* ScGaN2 [R3m]: r2SCAN meta-GGA formation energy from the elements -1.19 eV per atom
* CaLa2Ru [#166]: r2SCAN+rVV10 (remark: doubtful: it includes the strain energy of another functional's geometry) formation energy from the elements -0.12 eV per atom
* AuO2Sc2 [#139]: HSE06 hybrid DFT (remark: doubtful: it includes the strain energy of another functional's geometry) formation energy from the elements -2.65 eV per atom
* Mo2Ru3 [#139]: DFT (PBEsol) formation energy from the elements 0.26 eV per atom
* MgSb2Sr2 [#36]: DFT (PBEsol) formation energy from the elements -0.94 eV per atom
* MgO4Sn3 [#38]: RPA@r2SCAN formation energy from the elements -1.68 eV per atom
* Al3LuPt2 [#191]: SOGGA formation energy from the elements -0.94 eV per atom
* TiZn3Zr4 [#123]: r2SCAN-L (remark: doubtful: it relaxed to a cell whose proportions differ from the given one's by over 8%) formation energy from the elements -0.20 eV per atom
* stibnite (antimony trisulfide): optB88-vdW formation energy from the elements -0.38 eV per atom [expt.: formation enthalpy = -36 kcal/mol (298 K)]
* Ba2BiI [#166]: r2SCAN meta-GGA formation energy from the elements -1.65 eV per atom
* Na2BiInSe4 [P2/m]: DFT-LDA (remark: doubtful: it includes the strain energy of another functional's geometry) formation energy from the elements -0.75 eV per atom
* In3BP4 [R3m]: AM05 (remark: doubtful: it includes the strain energy of another functional's geometry) formation energy from the elements 0.06 eV per atom
* MgZnSi2P4 [Cm]: HSE06 hybrid DFT formation energy from the elements -0.38 eV per atom
* Pt2Au [Immm]: PET-OMat-S (machine-learned potential) formation energy from the elements 0.07 eV per atom
* GaNi4Y [#65]: DFT (PBEsol) formation energy from the elements -0.51 eV per atom
* TeSe5 [C2]: PET-OMAD-S (machine-learned potential) formation energy from the elements 0.00 eV per atom
* AlCa2GaNb2O10 [#5]: DFT (PBEsol) formation energy from the elements -2.82 eV per atom
* Co4NbV3 [I4/mmm]: PET-OMat-S (machine-learned potential) formation energy from the elements -0.08 eV per atom
* SSe5Sn2W [#156]: mBEEF (remark: doubtful: it includes the strain energy of another functional's geometry) formation energy from the elements -0.19 eV per atom
* PbSr2 [#225]: r2SCAN meta-GGA formation energy from the elements -0.71 eV per atom
* Hg6SeSTe4 [C2]: DFT-LDA (remark: doubtful: it relaxed to a cell whose proportions differ from the given one's by over 8%) formation energy from the elements -0.19 eV per atom
* Al3AsInPSb2 [#8]: MS2 (remark: doubtful: it includes the strain energy of another functional's geometry) formation energy from the elements -0.32 eV per atom
* MgS6Zn5 [#156]: DFT (PBEsol) formation energy from the elements -0.92 eV per atom
* Zn6S3Te2Se [C2]: DFT (PBEsol) formation energy from the elements -0.61 eV per atom
* LaS4Tl2Y [#10]: vdW-DF-cx (remark: doubtful: it includes the strain energy of another functional's geometry) formation energy from the elements -1.67 eV per atom
* AgAlGa2La [#119]: r2SCAN meta-GGA formation energy from the elements -0.57 eV per atom
* Mo6TiW4Zr [#12]: DFT (PBEsol) formation energy from the elements -0.06 eV per atom
* Al3As2GaSb2 [#8]: HSE06 hybrid DFT formation energy from the elements -0.40 eV per atom
* AlCu2Ir [#99]: r2SCAN meta-GGA formation energy from the elements -0.34 eV per atom
* SiTiZr [#46]: rSCAN formation energy from the elements -0.73 eV per atom
* monoclinic ZrO2 [P21/c]: r2SCAN meta-GGA formation energy from the elements -3.75 eV per atom [expt.: formation enthalpy = -1100.6 kJ/mol (baddeleyite, 298 K)]
* MoPt3 [Pmmm]: PET-OMat-S (machine-learned potential) formation energy from the elements -0.28 eV per atom